Computed values

[r2SCAN+rVV10] monoclinic Ag8Cu8Zn8RhSn7Se32 [C2]: atomic volume = 24.0 Å³/atom
[HSE06] orthorhombic CdTiO3 [Pna21]: computed electronic band gap = 3.99 eV [experiment: CdTiO3 (phase not stated): band gap = 2.8 eV]